First-principles data

compound, space group, theory, calculated bandgap [eV], lab value
Ba3Ta2S7, I4/mmm, r2SCAN+rVV10, 0.00, -
ordered AgHg0.5Cd0.5F4, F222, hybrid DFT (HSE06), 2.79, -
KGaGeSe3, Cmcm, r2SCAN+rVV10, 0.57, -
RaMn2Cm2O7, I4/mmm, hybrid DFT (HSE06), 0.00, -
Ce3MnAlS7, P63, hybrid DFT (HSE06), 3.04, -
spinel Y2MgS4, Fd-3m, GW (G0W0 from r2SCAN), 3.62, Y2MgS4 (monoclinic): band gap 2.38 eV
Tl2CrPaSe4, P2/m, r2SCAN+rVV10, 0.00, -
Ac2Mn2As2O3, I4/mmm, hybrid DFT (HSE06), 0.00, -
Ac3Cu2MnO9, P-3m1, r2SCAN+U, 0.44, -
LaRhAu2, I4/mmm, DFT (r2SCAN), 0.00, -
wolframite-type MnReO4, P2/c, hybrid DFT (HSE06), 1.51, -
Ta2VO6, P-31m, hybrid DFT (HSE06), 2.46, -